Computed values

compound; symmetry; method; result
SrMnSb2; P4/nmm; PBEsol+DMFT; "largest local d moment surviving at long times in the paramagnet 4.686 Bohr magnetons; max. d-shell μ_inst 4.722 Bohr magnetons"
Fe5Hf; F-43m; DFT (r2SCAN); bulk modulus K 167 GPa
CaCrO4; Imma; DFT (r2SCAN); "orientationally averaged effective hole mass (harmonic average) 2.604 m_e; optical transition energy (median) 5.915 eV"
CaMgO6Ti2; Pmn21; B1WC; calculated min. direct gap 3.887 eV